First-principles data

Crystal, Space group, System, Functional, Remark, Result
α-MgH2, P42/mnm, -, DFT-PBEsol, doubtful, αV/3 (300 K) 3.893 ppm/K; in-plane (⊥ c) coefficient of linear thermal expansion at 300 K 2.143 ppm/K; CTE ∥ c at 300 K 7.394 ppm/K; mean Gruneisen parameter ⟨γ⟩ (300 K) 0.298
Cu3Ni, Pm-3m, -, DFT-r2SCAN, -, compression modulus 178 GPa
NbIr2Cu, P4/mmm, -, DFT-PBEsol, -, lowest Γ-point phonon frequency excluding acoustic modes (imaginary reported as negative) 81.31 cm⁻¹
BiAlO3, Cm, -, AFQMC, -, cohesive energy per atom 5.197 eV/atom
BaRh2GeP, I4mm, -, PET-OMAD-S (machine-learned potential), without LO-TO splitting, highest-frequency Γ mode without LO–TO splitting 340 cm⁻¹
InAl3PSb3, R3m, -1% uniaxial strain along [11-20], DFT-r2SCAN, without LO-TO splitting, highest-frequency Γ mode without LO–TO splitting 423 cm⁻¹
Zr6NiGa2, P-62m, -, optB88-vdW, -, density of electronic states g(E) within roughly 0.2 eV on either side of the Fermi level 1.148 states/eV per atom
WMoRu, P4/nmm, -, DFT-r2SCAN, -, heat of formation 0.1 eV/atom